DFT results

Q: What does rev-vdW-DF2//r2SCAN+rVV10 give for the reaction O-H* + HfCl4 → O-HfCl3* + HCl at a full inhibitor layer of trimethoxy(phenyl)silane (bound by SiPh(OMe)3 + H* → SiC8H11O2* + CH4O; 2.1 per nm²), less one molecule per cell, on amorphous SiO2 with 4.1 OH per nm² (1.45 nm² cell) (remark: not checked against measurements; one patch of a glass that a learned potential made; the reference layer relaxed to a lower form; the slab has a lower form)?
A: The apparent activation energy relative to the separated reactants is -0.51 eV, the barrier height measured from the adsorbed state is 0.64 eV, the ETS(inhibited) − ETS(uninhibited), each at its best site is -0.04 eV, the reaction energy to the adsorbed products, relative to the separated reactants is -0.79 eV and the net reaction energy with reactants and products at infinite separation is -0.44 eV.

Q: What does optB88-vdW//r2SCAN+rVV10 give for the reaction [C6H17N2Si]* + Ru(dmbd)(CO)3 → [C6H17N2Si]Ru(dmbd)(CO)2* + CO (Ru(dmbd)(CO)3 = tricarbonyl(2,3-dimethylbutadiene)ruthenium) at a full inhibitor layer of bis(dimethylamino)dimethylsilane (bound by SiMe2(NMe2)2 → SiC6H17N2* + ½ H2; 1.9 per nm²) on Ru (0001), bare (1.57 nm² cell) (remark: not checked against measurements; an unconfirmed saddle)?
A: The apparent activation energy relative to the separated reactants is 0.86 eV and the barrier height measured from the adsorbed state is 1.55 eV.

Q: What does HSE06-D3(BJ)//r2SCAN+rVV10 give for the reaction N-H* + RuCpEt(CO)2 → N-RuEt(CO)2* + CpH (RuCpEt(CO)2 = dicarbonyl(cyclopentadienyl)(ethyl)ruthenium) at a full inhibitor layer of acetic acid (bound by AcOH + NH2* → C2H3O2* + NH3; 4.3 per nm²), less one molecule per cell, on amorphous Si3N4 with 4.3 NH2 and 4.3 NH per nm² (1.16 nm² cell) (remark: not checked against measurements; its edge-sharing tetrahedra may be unusually reactive; one patch of a glass that a learned potential made; the slab has a lower form)?
A: The apparent activation energy relative to the separated reactants is 1.75 eV, the barrier height measured from the adsorbed state is 2.61 eV, the ETS(inhibited) − ETS(uninhibited), each at its best site is 0.94 eV, the reaction energy to the adsorbed products, relative to the separated reactants is 1.17 eV and the net reaction energy with reactants and products at infinite separation is 1.44 eV.

Q: What does rev-vdW-DF2//r2SCAN+rVV10 give for the reaction CoCp(CO)2 → C7H4CoO2* + H* (by C-H scission; CoCp(CO)2 = dicarbonyl(cyclopentadienyl)cobalt) on W (110), bare (1.13 nm² cell) (remark: r2SCAN+rVV10 missed its lab check on barriers)?
A: The apparent activation energy relative to the separated reactants is -3.60 eV.